Computed values

formula & space group & case & theory & result \\
\hline
In$_3$Al$_3$N$_5$P & P3m1 & +2.4% (0001) biaxial strain & PET-OMAD-S (machine-learned potential) & E$_{strained}$ − E$_{unstrained}$ 8.411 meV atom⁻¹; mean in-plane stress (negative in compression) 4.162 GPa \\
Y$_2$TaNbO$_8$ (yttrium tantalum niobium oxide) & C222 & under uniaxial strain of +1.2% in the [001] direction & DFT-PBE & E$_{strained}$ − E$_{unstrained}$ 0.716 meV atom⁻¹; applied uniaxial stress (σ > 0 for tension) 1.345 GPa \\